First-principles data

When Ce on Ge's site in α-quartz GeO2 in P3121 is calculated with r2SCAN meta-GGA, the shortest Ce–O separation, defect charge -1 is 2.19 angstrom and the off-center distance of the Ce dopant, charge state -1 is 0.38 angstrom. We ran HSE06 hybrid DFT on Ce on the Te site in α-TeO₂ in P4₁2₁2 (remark: this charge state isn't settled) and found that its shortest Ce–O separation, defect charge +3 is 2.16 angstrom, its off-center distance of the Ce dopant, charge state +3 is 0.93 angstrom, its shortest Ce–O separation, defect charge 0 is 2.10 angstrom, its off-center distance of the Ce dopant, charge state 0 is 0.28 angstrom, its shortest Ce–O separation, defect charge -1 is 2.29 angstrom and its off-center distance of the Ce dopant, charge state -1 is 0.49 angstrom.